| Crystal | System | Functional | Remark | ΔE_seg for the most stable segregation site, bulk Rh substitutional reference (negative = attractive) [eV] |
|---|---|---|---|---|
| Rh (fcc) sigma-3 (112)[1-10] symmetric tilt grain boundary containing Cr | 0.71 nm² per solute atom | PBEsol | the same calculation in r2SCAN missed its lab check | 0.02 |